Crystal, System, Method, Remark, Equilibrium trap charge state with EF at Ev of a-HfO₂ [e], Defect charge state with the Fermi level at the conduction band edge of amorphous HfO₂ [e]
oxygen vacancy near the a-HfO₂/a-SiO₂ interface, distance from interface 1 into the amorphous HfO₂: 0.3 Å, r2SCAN, one site in one model; shallow levels aren't counted; a lower structure may be missing, 2, 0.00
an O vacancy near the interface of amorphous HfO2 on amorphous Al2O3, "4.1 Å into the amorphous HfO2 from interface 2, at a site bonded to 3 Hf", r2SCAN, one site in one model; shallow levels aren't counted; a lower structure may be missing, 2, 0.00